Calculated properties

| crystal | case | functional | remark | ¹¹⁵In quadrupole coupling C_Q (eQV_zz/h) [MHz] |
|---|---|---|---|---|
| amorphous InGaZnO4 of low density (4.75 g/cm³) | In atom (bonded to 5 O at 2.06 to 2.40 Å), defect-free, quenched sample 5 | HSE06 on r2SCAN geometries | such values missed their lab check, which had only other elements; a learned potential made the glass | 174 |